Computed values

formula & space group & case & method & remark & result \\
\hline
Pt6AlIn & P4/mmm & P4/mmm order with 33% unlike pairs & AM05 & - & DOS near E$_F$ (about ±0.4 eV) 0.636 states/eV per atom \\
CsSbSeTe & R3m & - & GGA-PBEsol & doubtful & m$_h$* (harmonic average over directions) 0.470 m_0 \\
Sn$_3$GeSi$_2$ & C222 & - & GGA-PBEsol & doubtful: it relaxed to a cell whose proportions differ from the given one's by over 8% & volume 27.4 Å^3/atom \\
SrMgAg$_2$In$_2$ & P$\bar{3}$m1 & -0.5% biaxial strain in the (0001) plane & HSE12s & - & DOS near E$_F$ (about ±0.2 eV) 0.386 states/eV per atom; mean in-plane stress (negative in compression) -0.659 GPa \\